Relaxed structures from a DFT study of Au on Si's site at the Frank partial of vacancy type in Si (Fd-3m)

They can include metastable forms and reference structures, such as a clean host or a free molecule. Learned potentials proposed many of the starting structures, and made any amorphous part.

The defect in the dipole's cell (AuSi615, charge -1), relaxed in r2SCAN:
616
Lattice="21.269 -20.057 -2.2998 19.0102 20.057 1.6686 0 0 15.3992" pbc="T T T"
Si 31.861 -7.057 -0.554
Si 34.042 -6.061 -0.583
Si 34.055 -3.673 -0.611
Si 29.569 -3.162 -0.594
Si 36.281 -2.789 -0.627
Si 18.409 -17.278 -0.378
Si 20.692 -16.525 -0.369
Si 20.732 -14.175 -0.355
Si 22.99 -13.386 -0.369
Si 23.023 -11.034 -0.37
Si 29.715 -10.597 -0.446
Si 25.252 -10.163 -0.396
Si 25.286 -7.806 -0.393
Si 20.734 -7.299 -0.359
Si 27.473 -6.805 -0.431
Si 27.506 -4.436 -0.41
Si 22.93 -4.214 -0.356
Si 18.599 -1.136 -0.361
Si 16.168 -13.33 -0.324
Si 16.192 -10.966 -0.308
Si 18.474 -10.345 -0.338
Si 18.495 -8.025 -0.341
Si 14.017 -6.882 -0.3
Si 20.73 -4.992 -0.35
Si 14.036 -4.548 -0.332
Si 16.342 -4.17 -0.345
Si 22.761 -1.934 -0.281
Si 11.754 -9.721 -0.209
Si 11.728 -7.332 -0.172
Si 24.868 -1.112 -0.204
Si 7.358 -6.049 -0.085
Si 9.663 -2.885 -0.051
Si 24.853 1.154 -0.104
Si 7.392 -3.632 -0.045
Si 2.819 -0.38 0.037
Si 7.314 0.441 0.127
Si 27.132 1.396 0.053
Si 9.549 -0.347 0.24
Si 30.721 0.359 1.051
Si 32.957 -0.428 1.172
Si 30.731 -3.902 1.322
Si 32.907 -2.869 1.298
Si 13.182 -1.367 1.277
Si 39.699 -0.377 1.294
Si 37.45 0.394 1.264
Si 30.567 2.917 1.304
Si 32.845 3.644 1.3
Si 30.724 -6.327 1.376
Si 15.46 -1.138 1.436
Si 32.903 6.064 1.373
Si 26.368 -13.255 1.533
Si 26.396 -10.879 1.523
Si 28.577 -9.879 1.486
Si 28.614 -7.491 1.481
Si 24.123 -7.136 1.539
Si 26.312 -3.859 1.536
Si 15.437 1.127 1.533
Si 28.541 7.373 1.489
Si 28.51 9.752 1.525
Si 21.851 -17.286 1.555
Si 24.113 -16.487 1.557
Si 17.308 -14.128 1.592
Si 24.138 -14.125 1.552
Si 19.587 -13.425 1.575
Si 19.619 -11.086 1.581
Si 21.873 -10.316 1.559
Si 15.104 -10.1 1.626
Si 21.896 -7.983 1.562
Si 15.105 -7.754 1.619
Si 17.394 -7.244 1.587
Si 17.418 -4.946 1.581
Si 24.124 -4.808 1.56
Si 19.636 -4.227 1.578
Si 12.967 -3.655 1.592
Si 19.611 -1.921 1.574
Si 21.753 -1.15 1.64
Si 17.545 1.948 1.612
Si 26.255 6.913 1.634
Si 24.08 10.983 1.623
Si 24.094 13.344 1.626
Si 12.83 -10.654 1.697
Si 26.074 -1.57 1.727
Si 21.704 1.15 1.693
Si 17.361 4.226 1.687
Si 23.911 4.192 1.702
Si 12.778 4.421 1.742
Si 26.197 4.582 1.709
Si 19.56 5.005 1.683
Si 19.548 7.312 1.685
Si 14.994 7.804 1.718
Si 21.786 8.04 1.668
Si 15.025 10.164 1.718
Si 21.8 10.359 1.656
Si 17.252 11.041 1.69
Si 17.281 13.393 1.682
Si 19.536 14.187 1.663
Si 19.564 16.538 1.666
Si 21.837 17.293 1.658
Si 8.411 -6.991 1.826
Si 10.658 -6.37 1.779
Si 10.663 -3.951 1.831
Si 23.845 1.918 1.797
Si 12.803 6.798 1.756
Si 10.566 10.597 1.769
Si 3.977 -3.55 1.909
Si 6.247 -2.798 1.896
Si 3.994 2.803 1.936
Si 10.696 3.146 1.932
Si 6.23 3.662 1.931
Si 6.24 6.056 1.906
Si 8.419 7.056 1.877
Si 6.195 -0.385 2.026
Si 27.687 0.138 2.034
Si 3.958 0.41 1.974
Si 10.57 0.681 2.222
Si 29.728 -0.666 2.941
Si 12.609 -0.117 3.144
Si 34.074 0.4 3.121
Si 34.044 -3.652 3.228
Si 29.594 -3.135 3.237
Si 36.279 -2.789 3.221
Si 36.313 -0.393 3.179
Si 34.005 2.816 3.218
Si 36.281 3.564 3.229
Si 31.863 -7.057 3.297
Si 34.038 -6.049 3.26
Si 29.611 3.97 3.323
Si 31.859 7.013 3.324
Si 29.715 -10.596 3.404
Si 27.481 -6.79 3.418
Si 27.512 -4.411 3.436
Si 16.456 -1.901 3.382
Si 29.613 6.392 3.378
Si 18.431 -17.277 3.48
Si 20.706 -16.523 3.484
Si 20.737 -14.173 3.495
Si 22.994 -13.382 3.48
Si 16.18 -13.325 3.529
Si 16.195 -10.962 3.543
Si 23.027 -11.03 3.479
Si 18.477 -10.342 3.512
Si 25.256 -10.156 3.454
Si 18.496 -8.023 3.509
Si 25.29 -7.796 3.456
Si 20.735 -7.298 3.492
Si 14.018 -6.882 3.55
Si 20.73 -4.991 3.5
Si 14.036 -4.548 3.518
Si 16.342 -4.17 3.505
Si 22.93 -4.214 3.494
Si 18.598 -1.137 3.49
Si 18.549 1.163 3.542
Si 14.228 1.583 3.452
Si 25.169 10.122 3.543
Si 27.441 10.681 3.465
Si 11.759 -9.718 3.643
Si 22.757 -1.934 3.57
Si 24.866 -1.114 3.648
Si 20.691 1.935 3.609
Si 27.311 3.679 3.606
Si 13.978 3.868 3.643
Si 20.64 4.241 3.614
Si 16.168 4.818 3.623
Si 22.85 4.964 3.623
Si 16.161 7.145 3.637
Si 22.885 7.262 3.593
Si 25.172 7.778 3.562
Si 18.387 7.994 3.615
Si 18.404 10.326 3.611
Si 13.885 10.88 3.65
Si 20.657 11.099 3.586
Si 13.912 13.254 3.637
Si 20.682 13.438 3.584
Si 16.136 14.136 3.61
Si 22.959 14.143 3.559
Si 16.156 16.5 3.598
Si 18.413 17.302 3.592
Si 11.728 -7.329 3.679
Si 24.837 1.152 3.746
Si 11.668 7.492 3.693
Si 11.704 9.881 3.688
Si 7.357 -6.044 3.763
Si 7.392 -3.629 3.804
Si 9.663 -2.884 3.798
Si 9.55 3.893 3.85
Si 9.561 6.324 3.801
Si 2.818 -0.378 3.886
Si 0.57 0.394 3.858
Si 27.115 1.385 3.907
Si 7.368 2.877 3.858
Si 7.314 0.441 3.976
Si 9.55 -0.347 4.089
Si 30.733 0.361 4.932
Si 32.969 -0.426 5.031
Si 13.182 -1.366 5.127
Si 39.701 -0.378 5.144
Si 37.453 0.394 5.115
Si 30.722 -6.316 5.221
Si 30.733 -3.882 5.171
Si 32.915 -2.864 5.153
Si 30.614 2.904 5.22
Si 32.882 3.65 5.179
Si 32.915 6.071 5.234
Si 28.578 -9.876 5.335
Si 28.616 -7.485 5.331
Si 15.461 -1.137 5.286
Si 28.554 7.351 5.334
Si 21.87 -17.285 5.402
Si 24.125 -16.486 5.405
Si 17.317 -14.125 5.446
Si 24.142 -14.123 5.402
Si 19.594 -13.422 5.426
Si 26.37 -13.252 5.383
Si 19.623 -11.083 5.432
Si 26.398 -10.876 5.373
Si 21.877 -10.313 5.409
Si 21.899 -7.98 5.412
Si 17.397 -7.241 5.438
Si 24.125 -7.133 5.39
Si 17.42 -4.943 5.431
Si 24.126 -4.805 5.409
Si 19.638 -4.225 5.429
Si 26.316 -3.854 5.387
Si 12.967 -3.653 5.441
Si 19.613 -1.919 5.425
Si 15.436 1.128 5.383
Si 28.52 9.741 5.366
Si 12.835 -10.646 5.549
Si 15.108 -10.095 5.478
Si 15.107 -7.75 5.469
Si 21.755 -1.148 5.492
Si 21.705 1.153 5.545
Si 17.544 1.948 5.463
Si 17.359 4.226 5.542
Si 23.952 4.187 5.537
Si 26.258 4.567 5.537
Si 19.558 5.005 5.543
Si 26.266 6.902 5.479
Si 19.549 7.311 5.537
Si 21.787 8.04 5.52
Si 21.8 10.359 5.508
Si 17.252 11.042 5.539
Si 24.08 10.982 5.474
Si 24.094 13.345 5.477
Si 17.281 13.395 5.532
Si 19.536 14.188 5.512
Si 19.564 16.539 5.515
Si 21.837 17.294 5.508
Si 10.658 -6.366 5.629
Si 26.073 -1.567 5.58
Si 12.776 4.419 5.591
Si 12.803 6.797 5.605
Si 14.994 7.803 5.569
Si 15.025 10.162 5.569
Si 10.567 10.596 5.621
Si 8.412 -6.989 5.668
Si 10.663 -3.948 5.681
Si 6.248 -2.797 5.746
Si 23.848 1.916 5.654
Si 8.419 7.057 5.727
Si 3.978 -3.549 5.757
Si 3.959 0.41 5.822
Si 3.996 2.803 5.78
Si 10.694 3.146 5.782
Si 6.231 3.663 5.778
Si 6.24 6.057 5.755
Si 6.196 -0.385 5.875
Si 27.69 0.138 5.891
Si 10.569 0.68 6.072
Si 29.728 -0.663 6.814
Si 36.319 -0.394 7.032
Si 12.608 -0.118 6.994
Si 34.082 0.401 6.983
Si 31.863 -7.055 7.142
Si 34.04 -6.049 7.11
Si 34.048 -3.652 7.083
Si 29.596 -3.135 7.095
Si 36.283 -2.789 7.073
Si 34.031 2.818 7.086
Si 36.302 3.567 7.085
Si 16.459 -1.898 7.232
Si 29.632 3.976 7.218
Si 29.625 6.398 7.238
Si 31.87 7.021 7.181
Si 18.465 -17.277 7.324
Si 20.728 -16.522 7.328
Si 20.744 -14.171 7.345
Si 22.998 -13.38 7.33
Si 23.03 -11.028 7.329
Si 29.715 -10.595 7.253
Si 25.258 -10.154 7.304
Si 25.292 -7.794 7.307
Si 20.738 -7.294 7.341
Si 27.482 -6.788 7.269
Si 27.513 -4.409 7.289
Si 22.933 -4.211 7.345
Si 18.601 -1.134 7.341
Si 14.226 1.583 7.303
Si 27.444 10.683 7.304
Si 16.186 -13.319 7.381
Si 16.2 -10.957 7.394
Si 18.482 -10.338 7.362
Si 18.499 -8.02 7.359
Si 14.021 -6.876 7.4
Si 20.733 -4.988 7.35
Si 14.038 -4.543 7.367
Si 16.344 -4.167 7.355
Si 22.762 -1.931 7.421
Si 18.551 1.165 7.393
Si 22.893 7.258 7.441
Si 25.182 7.77 7.411
Si 25.175 10.117 7.39
Si 20.656 11.1 7.435
Si 20.683 13.439 7.433
Si 22.959 14.145 7.408
Si 16.155 16.501 7.447
Si 18.413 17.301 7.441
Si 11.761 -9.705 7.492
Si 11.731 -7.32 7.528
Si 24.872 -1.111 7.505
Si 20.694 1.936 7.462
Si 27.333 3.673 7.467
Si 13.974 3.867 7.493
Si 20.667 4.242 7.461
Si 16.163 4.816 7.474
Si 22.891 4.959 7.469
Si 16.161 7.143 7.486
Si 11.668 7.49 7.543
Si 18.386 7.995 7.464
Si 11.705 9.879 7.538
Si 18.404 10.327 7.46
Si 13.883 10.885 7.497
Si 13.909 13.262 7.482
Si 16.136 14.137 7.459
Si 7.358 -6.048 7.612
Si 9.663 -2.884 7.649
Si 24.848 1.155 7.601
Si 7.392 -3.631 7.653
Si 2.821 -0.379 7.735
Si 0.575 0.394 7.707
Si 7.365 2.877 7.709
Si 9.548 3.893 7.7
Si 9.56 6.323 7.651
Si 7.313 0.441 7.826
Si 27.128 1.38 7.771
Si 9.549 -0.347 7.939
Si 30.736 0.361 8.813
Si 32.973 -0.427 8.891
Si 30.738 -3.895 9.023
Si 32.917 -2.868 9.008
Si 13.182 -1.366 8.977
Si 39.707 -0.38 8.992
Si 37.463 0.394 8.966
Si 32.911 3.652 9.037
Si 30.726 -6.323 9.069
Si 15.46 -1.137 9.136
Si 30.644 2.918 9.126
Si 32.922 6.077 9.09
Si 26.369 -13.253 9.233
Si 26.397 -10.877 9.223
Si 28.578 -9.877 9.184
Si 28.616 -7.487 9.182
Si 24.127 -7.131 9.24
Si 26.318 -3.852 9.241
Si 15.435 1.128 9.233
Si 28.554 7.384 9.174
Si 28.519 9.764 9.21
Si 21.861 -17.286 9.262
Si 24.119 -16.487 9.26
Si 17.322 -14.123 9.295
Si 24.14 -14.124 9.254
Si 19.597 -13.419 9.275
Si 19.625 -11.08 9.282
Si 21.879 -10.311 9.259
Si 15.114 -10.084 9.327
Si 21.9 -7.978 9.262
Si 15.112 -7.742 9.319
Si 17.401 -7.236 9.288
Si 17.424 -4.939 9.281
Si 24.129 -4.803 9.259
Si 19.642 -4.221 9.279
Si 12.967 -3.654 9.292
Si 19.617 -1.915 9.275
Si 21.76 -1.144 9.343
Si 17.544 1.948 9.313
Si 26.275 6.901 9.334
Si 24.082 10.982 9.32
Si 24.095 13.344 9.324
Si 12.841 -10.628 9.397
Si 26.083 -1.563 9.437
Si 21.713 1.157 9.395
Si 17.363 4.226 9.386
Si 23.982 4.188 9.397
Si 12.774 4.419 9.442
Si 26.302 4.565 9.411
Si 19.563 5.005 9.382
Si 19.55 7.312 9.384
Si 14.993 7.803 9.417
Si 21.788 8.04 9.366
Si 15.025 10.162 9.414
Si 21.801 10.359 9.354
Si 17.252 11.042 9.388
Si 17.282 13.394 9.38
Si 19.536 14.188 9.361
Si 19.565 16.538 9.363
Si 21.838 17.294 9.357
Si 8.412 -6.99 9.521
Si 10.658 -6.367 9.481
Si 10.663 -3.948 9.531
Si 23.858 1.918 9.509
Si 12.803 6.796 9.455
Si 10.567 10.598 9.467
Si 3.977 -3.55 9.607
Si 6.248 -2.799 9.596
Si 3.994 2.803 9.635
Si 10.693 3.145 9.632
Si 6.23 3.663 9.63
Si 6.24 6.057 9.606
Si 8.419 7.057 9.576
Si 6.196 -0.386 9.725
Si 3.959 0.409 9.673
Si 27.714 0.13 9.755
Si 10.568 0.68 9.922
Si 29.743 -0.706 10.683
Si 12.608 -0.118 10.844
Si 34.089 0.395 10.841
Si 34.057 -3.675 10.926
Si 29.591 -3.157 10.941
Si 36.286 -2.794 10.921
Si 36.322 -0.399 10.877
Si 34.087 2.817 10.925
Si 36.337 3.569 10.915
Si 31.862 -7.057 10.995
Si 34.044 -6.063 10.953
Si 31.876 7.049 11.029
Si 29.715 -10.597 11.103
Si 27.479 -6.796 11.121
Si 27.51 -4.421 11.141
Si 16.457 -1.899 11.081
Si 29.711 4.074 11.11
Si 29.62 6.456 11.08
Si 18.435 -17.279 11.186
Si 20.708 -16.525 11.19
Si 20.737 -14.174 11.197
Si 22.994 -13.383 11.181
Si 16.18 -13.314 11.224
Si 16.202 -10.953 11.242
Si 23.026 -11.031 11.18
Si 18.482 -10.335 11.212
Si 25.255 -10.158 11.154
Si 18.501 -8.017 11.209
Si 25.29 -7.8 11.157
Si 20.74 -7.292 11.191
Si 20.736 -4.984 11.2
Si 14.038 -4.545 11.218
Si 16.344 -4.168 11.205
Si 22.936 -4.206 11.195
Si 18.6 -1.135 11.189
Si 18.552 1.164 11.242
Si 14.226 1.583 11.153
Si 25.172 10.12 11.237
Si 27.443 10.683 11.159
Si 11.758 -9.711 11.345
Si 14.019 -6.879 11.251
Si 22.772 -1.925 11.271
Si 20.694 1.936 11.31
Si 13.976 3.867 11.341
Si 20.659 4.242 11.302
Si 16.166 4.818 11.32
Si 22.877 4.962 11.305
Si 16.161 7.145 11.335
Si 22.89 7.261 11.287
Si 25.178 7.776 11.258
Si 18.387 7.994 11.312
Si 18.404 10.327 11.309
Si 13.885 10.879 11.343
Si 20.657 11.099 11.284
Si 13.913 13.253 11.328
Si 20.683 13.438 11.282
Si 16.138 14.134 11.308
Si 22.959 14.143 11.257
Si 16.159 16.498 11.297
Si 18.417 17.3 11.29
Si 11.729 -7.324 11.38
Si 24.881 -1.103 11.361
Si 24.876 1.166 11.448
Si 27.402 3.688 11.367
Si 11.667 7.492 11.392
Si 11.703 9.881 11.386
Si 7.358 -6.048 11.464
Si 7.392 -3.631 11.504
Si 9.663 -2.884 11.499
Si 9.548 3.893 11.55
Si 9.56 6.323 11.5
Si 2.82 -0.38 11.586
Si 0.573 0.393 11.559
Si 27.159 1.392 11.626
Si 7.366 2.877 11.559
Si 7.313 0.441 11.676
Si 9.549 -0.347 11.789
Si 32.984 -0.505 12.722
Si 30.786 0.305 12.652
Si 32.85 3.665 12.749
Si 13.182 -1.367 12.827
Si 39.702 -0.379 12.845
Si 37.455 0.392 12.817
Si 30.722 -6.321 12.922
Si 30.732 -3.895 12.882
Si 32.936 -2.911 12.853
Si 32.921 6.064 12.917
Si 28.578 -9.88 13.034
Si 28.616 -7.492 13.032
Si 15.46 -1.137 12.985
Au 30.578 2.768 12.969
Si 28.547 7.38 13.047
Si 21.859 -17.286 13.112
Si 24.117 -16.488 13.11
Si 17.301 -14.132 13.139
Si 24.139 -14.125 13.103
Si 19.583 -13.429 13.124
Si 26.368 -13.255 13.083
Si 19.617 -11.088 13.131
Si 26.397 -10.879 13.073
Si 21.872 -10.318 13.109
Si 21.896 -7.984 13.111
Si 17.394 -7.243 13.137
Si 24.122 -7.137 13.09
Si 17.419 -4.945 13.13
Si 24.127 -4.809 13.109
Si 19.638 -4.225 13.128
Si 26.314 -3.857 13.092
Si 12.967 -3.654 13.142
Si 19.614 -1.919 13.123
Si 15.436 1.128 13.083
Si 28.515 9.758 13.067
Si 12.828 -10.664 13.245
Si 15.101 -10.1 13.176
Si 15.104 -7.754 13.169
Si 21.756 -1.147 13.19
Si 21.714 1.154 13.242
Si 17.544 1.948 13.162
Si 17.362 4.227 13.235
Si 23.95 4.19 13.232
Si 26.253 4.577 13.248
Si 19.562 5.005 13.23
Si 26.263 6.912 13.18
Si 19.549 7.312 13.233
Si 21.787 8.04 13.215
Si 21.8 10.359 13.204
Si 17.252 11.041 13.238
Si 24.081 10.982 13.17
Si 24.094 13.344 13.174
Si 17.281 13.394 13.231
Si 19.536 14.187 13.212
Si 19.565 16.537 13.215
Si 21.838 17.293 13.207
Si 10.658 -6.368 13.331
Si 26.097 -1.565 13.287
Si 23.857 1.918 13.348
Si 12.776 4.42 13.291
Si 12.803 6.798 13.305
Si 14.994 7.805 13.267
Si 15.025 10.164 13.266
Si 10.566 10.597 13.318
Si 8.412 -6.991 13.373
Si 10.663 -3.949 13.382
Si 6.248 -2.799 13.446
Si 8.419 7.056 13.426
Si 3.977 -3.55 13.458
Si 3.958 0.409 13.524
Si 3.994 2.802 13.486
Si 10.694 3.146 13.482
Si 6.23 3.662 13.481
Si 6.24 6.056 13.456
Si 6.196 -0.386 13.575
Si 27.727 0.137 13.592
Si 10.569 0.68 13.772
Si 29.745 -0.726 14.482
Si 36.308 -0.392 14.73
Si 12.608 -0.117 14.694
Si 34.065 0.389 14.66
Si 33.948 2.81 14.724
Si 36.248 3.559 14.763
Si 29.513 4.012 14.823
Si 16.457 -1.901 14.931
Si 29.585 6.396 14.95
Si 31.843 7 14.864
Si 14.227 1.583 15.002
Si 27.442 10.681 15.013
Si 18.552 1.164 15.09
Si 22.886 7.262 15.139
Si 25.172 7.779 15.108
Si 25.17 10.122 15.089
Si 20.657 11.099 15.134
Si 20.683 13.438 15.133
Si 22.959 14.143 15.108
Si 16.157 16.499 15.149
Si 18.414 17.3 15.142
Si 20.694 1.936 15.156
Si 27.27 3.705 15.215
Si 13.977 3.868 15.191
Si 20.653 4.242 15.153
Si 16.166 4.818 15.17
Si 22.868 4.964 15.155
Si 16.161 7.145 15.185
Si 11.668 7.492 15.242
Si 18.387 7.994 15.162
Si 11.704 9.881 15.237
Si 18.404 10.327 15.159
Si 13.884 10.882 15.197
Si 13.91 13.258 15.183
Si 16.136 14.135 15.159
Si 0.571 0.393 15.409
Si 7.367 2.877 15.409
Si 9.549 3.893 15.4
Si 9.56 6.324 15.35
